Compound	Space group	System	Functional	Remark	Result
intermetallic VCo3Ni4 (100)	I4/mmm	5.2-Å-thick slab	r²SCAN	doubtful: the cells may be in different spin or electronic states, so their differences needn't come from the stated change	density of states within about 0.2 eV of the Fermi energy 1.017 states/eV per atom; spin polarization near the Fermi level -32.80 %
Ge2Si	P-3m1	-	DD-RSH-CAM	-	calculated largest gap near EF 0.855 eV; calculated E_gap (HOMO-LUMO) 0.855 eV
AsGeW (010)	C2/m	8.1-Å-thick slab	HISS	doubtful	workfunction 5.1 eV
hafnium zinc carbide Hf2ZnC	P63/mmc	(10-10) surface plane, 14.0-Å-thick slab	PBEsol	-	workfunction 4.0 eV
intermetallic MoCo2	P63/mmc	-	r²SCAN	-	single-crystal elastic constant C33 528.5 GPa; single-crystal elastic constant C44 107.8 GPa; VRH Poisson's ratio 0.296; longitudinal sound velocity vl (polycrystalline) 6.879 km/s; aggregate shear-wave velocity VS 3.701 km/s; θD^el 542.1 K
strontium copper hafnium selenide Sr2Cu2HfSe5	C2/m	(010) surface plane, 4.0-Å-thick slab	HISS+SOC	-	IP 6.0 eV
FrGaP	Immm	-	HSE12	-	density of states within about 0.4 eV of the Fermi energy 0.055 states/eV per atom
intermetallic MnFe2Co3Ni6	P2/m	Mo on the Fe site, 1 in every 4 substituted	PBEsol	-	density of states within about 0.4 eV of the Fermi energy 1.003 states/eV per atom; spin polarization near the Fermi level -7.77 %; net spin magnetic moment per cell 26.27 μ_B; maximum spin magnetic moment on a single atom 2.855 μ_B
intermetallic Ag4Cu3Al	R3m	-	LDA	-	calculated VBM–CBM gap 0.0 eV
cerium nickel silicide CeNi9Si2	I41/amd	Co on the Ni site (12-fold site), 1 in every 18 substituted	r²SCAN	-	cell length a 9.704 Å; length of lattice vector c 6.111 Å; avg. dopant–NN distance (12 neighbors) 2.561 Å; lattice volume change on a per-atom basis -0.263 %
sodium gold cobalt oxide Na3AuCo4O8	Imm2	-	HSE06	-	E_f -1.3 eV atom⁻¹
As2Ba3Ca3P4	P-62m	neutral Ba-site vacancy, 36-atom supercell, referenced to the pure elements	HSE06	doubtful: it includes the strain energy of another functional's geometry	defect formation energy 4.7 eV